{"compound": "clean α-Al2O3(0001)", "system": "surface Al atom (bonded to 3 O, and to C of the adsorbate; 0.7 Å above the adsorbate-free surface's top heavy atom) beside reacted SiHMe3 (split into C2H7Si (on Al and O) and CH3 (on Al)), adsorbed at an areal density of 0.73/nm²", "method": "r²SCAN ΔSCF on r²SCAN+rVV10 geometries", "remark": "its lab check passed, but had no case like this; its calibration, in a metal, may not carry over; other products may be lower", "Al 2p3/2 binding energy (referenced to the vacuum level of the adsorbate-free surface, calibrated to one measured line) [eV]": 77.99}
{"compound": "pristine AlN (10-10) facet", "system": "surface Al atom (bonded to 3 N, and to N of the adsorbate; level with the adsorbate-free surface's top heavy atom; one of 2 alike) beside intact adsorbed SiMe2(NMe2)2, adsorbed at an areal density of 1.08/nm²", "method": "r²SCAN ΔSCF on r²SCAN+rVV10 geometries", "remark": "its lab check passed, but had no case like this; its calibration, in a metal, may not carry over; at best metastable, as a reacted form is lower", "Al 2p3/2 binding energy (referenced to the vacuum level of the adsorbate-free surface, calibrated to one measured line) [eV]": 77.99}
{"compound": "bare RuAl(110)", "system": "surface Al atom (bonded to 6 Ru and 4 Al, and to Si of the adsorbate; 0.1 Å below the adsorbate-free surface's top heavy atom) beside reacted SiMeCl3 (split into CH3Si (on Al and Ru) and 3 × Cl (on Al and Ru)), coverage 1.00 per nm²", "method": "PBEsol ΔSCF on r²SCAN+rVV10 geometries", "remark": "its lab check passed, but had no case like this; its calibration, in a metal, may not carry over; other products may be lower", "binding energy Eb of the aluminum 2p3/2 level with respect to the Fermi energy after calibration to one experimental line [eV]": 72.01}
{"compound": "pristine NiAl (110) facet", "system": "surface Al atom (bonded to 6 Ni and 2 Al, and to 2 F of the adsorbate; 0.2 Å above the adsorbate-free surface's top heavy atom) beside reacted XeF2 (split into Xe (with no bond to the surface) and 2 × F (on Al)), adsorbed at an areal density of 1.08/nm²", "method": "RPBE ΔSCF on r²SCAN+rVV10 geometries", "remark": "its lab check passed, but had no case like this; its calibration, in a metal, may not carry over; other products may be lower", "binding energy Eb of the aluminum 2p3/2 level with respect to the Fermi energy after calibration to one experimental line [eV]": 73.62}